DFT results

Compound, System, Method, Remark, Thermodynamic energy threshold E_thr at 0 K [eV]
the gas-phase dissociative electron attachment e⁻ + RuO2I2 → RuO2I⁻ + I, -, CCSD(T)//ωB97X-D3(BJ), not checked against measurements; some of this molecule's thresholds have a large triples correction, -1.83
gas-phase EI fragmentation pathway AlH(NH3) + e⁻ → Al(NH3) + H⁺ + 2e⁻, -, B2GP-PLYP-D3(BJ)//ωB97X-D3(BJ), not checked against measurements; a structure keeps a stray imaginary mode, 16.56
gas-phase DEA reaction e⁻ + NCl → N + Cl⁻, -, r²SCAN-D4//ωB97X-D3(BJ), not checked against measurements, -0.55
gas-phase EI fragmentation pathway MoOBr4 + e⁻ → MoOBr3 + Br⁺ + 2e⁻, -, PBE0-D3(BJ)//ωB97X-D3(BJ), not checked against measurements, 13.14
"dissociative electron ionisation of an isolated ZnHBr molecule into ZnH⁺, atomic bromine and 2 outgoing electrons", -, CCSD(T)//ωB97X-D3(BJ), not checked against measurements, 11.95
gas-phase ion-pair formation e⁻ + Cr(acac)2 → Cr(acac)⁺ + acac⁻ + e⁻, acac: acetylacetonato, ωB97M-V//ωB97X-D3(BJ), not checked against measurements, 8.23
gas-phase ion-pair formation e⁻ + ZrPhCl3 → ZrCl3⁻ + Ph⁺ + e⁻, -, B2GP-PLYP-D3(BJ)//ωB97X-D3(BJ), not checked against measurements; a ground state's spin is unsure; spin-contaminated, 10.46
dissociative attachment process e + RuO3F → O + RuO2F⁻ in the gas phase, -, B2GP-PLYP-D3(BJ)//ωB97X-D3(BJ), not checked against measurements, 0.14